Calculated properties

compound	space group	case	theory	remark	result
monoclinic ordered Hg0.6Zn0.4Se	Cm, monoclinic	-	PET-MAD-S 1.6 (machine-learned potential)	-	lowest Γ-point phonon frequency excluding acoustic modes (imaginary reported as negative) 22.26 cm-1
cubic F6 Ga1 Y1	Fm-3m, cubic	-	SevenNet-0 (machine-learned potential)	-	bulk modulus B 93 GPa
hexagonal Cr1 Fe3 Nb2	P63/mmc, hexagonal	-	PBEsol	without LO-TO splitting	highest Γ-point phonon frequency 329 cm-1
orthorhombic Co5 Pd2	Immm, orthorhombic	spin-paired calculation	PBEsol	doubtful	energy relative to the ferromagnetically initialized state 228.6 meV per Co atom
LiRuPb2O6	R3	-	LDA	-	N(E) within ~0.2 eV of EF 0.489 states/eV per atom; highest spin magnetic moment among all atomic sites 0.003 μ_B
orthorhombic As1 Ta1 Te1	Immm, orthorhombic	-	PET-MAD-S 1.6 (machine-learned potential)	-	polycrystalline shear modulus in the Voigt-Reuss-Hill approximation 61.71 GPa; Hill Young's modulus EH 152.6 GPa; Poisson's ratio νH in the Hill approximation 0.236; aggregate compressional wave velocity VP 4.206 km/s; aggregate shear-wave velocity VS 2.471 km/s; Debye temperature (elastic) 295.6 K
tetragonal Co9 Fe1 Ti2	P4/mmm, tetragonal	-	PBEsol	-	net spin moment 0.9 μ_B/atom
tetragonal Ga1 Mg1 Ni2	P42/mmc, tetragonal	-	optB86b-vdW	-	N(E) within ~0.4 eV of EF 0.528 states/eV per atom